Simulation summary

Compound	Case	Method	Remark	Shortest hafnium–nitrogen distance, from the molecule to the surface [Å]	Closest Hf···O contact, Hf of the molecule to O of an inhibitor [Å]	Δz of the precursor's Hf from the undisturbed layer's top heavy atom, positive above it [Å]	net QTAIM (Bader) charge of the adsorbed species [e]
a-Si3N4 with 4.3 NH2/nm² and 4.3 NH/nm²	HfI4 adsorbed on a full inhibitor layer of acetic acid (bound by AcOH + NH2* → C2H3O2* + NH3; 4.3 per nm²), less one molecule per cell,, 1.16 nm² cell	r2SCAN+rVV10	one patch of a glass that a learned potential made; the slab has a lower form	2.35	2.10	-0.5	0.01